Calculated properties

compound	space group	case	functional	result
monoclinic TeSO4	Cc, no. 9	point defect Sb_Te	r²SCAN, against HSE06's band edges	defect donor level below the conduction band edge 3.31 eV; acceptor level above the VBM 1.07 eV; trap depth of the deepest defect level, relative to the nearest band edge 1.07 eV
tetragonal Mg3BN3	P4/mmm, no. 123	point defect Ni_Mg	r²SCAN, against HSE06's band edges	defect donor level below the conduction band edge 0.79 eV; trap depth of the deepest defect level, relative to the nearest band edge 0.47 eV